Compound  System  Theory  Smallest In-In separation within the cluster [Å]  Distance to the nearest surface Si atom [Å]  Σq_Bader over the cluster atoms [e]  Hirshfeld net spin population N↑ − N↓ of the cluster [μ_B]  E_adh (vs. isolated cluster at its as-adsorbed geometry, positive if bound) [eV]
cluster of 3 In atoms on adsorbate-free Si(100) in the p(2×2) buckled-dimer reconstruction  most stable isomer lying flat on the surface  r2SCAN+rVV10  2.91  2.65  0.94  0.2  6.53